First-principles data

HSE06 predicts that a native oxygen interstitial in hexagonal lanthanum sesquioxide in P-3m1, no. 164 (charge +1, spin 1/2, about Ci symmetry, nucleus: La with 7 O at 2.37 to 2.75 Å, 4.11 Å from the atom with the most spin, mean of 2 alike) (remark: this charge is never the stable one; the isotropic part lacks core polarization) has an isotropic part of the ¹³⁹La hyperfine tensor of 1.13 MHz and an anisotropic HF constant b of ¹³⁹La (defined by A∥ = a + 2b) of 0.47 MHz.